DFT results

At the DFT (r2SCAN) level, Cl in hcp Ru at the symmetric tilt grain boundary with boundary plane (11-24) and rotation axis [1-100] (one solute atom per 0.65 nm²) (remark: this method missed its lab check) shows an E<sub>seg</sub> at the most favorable segregation site, relative to a substitutional site in bulk Ru (negative if bound) of -1.89 eV.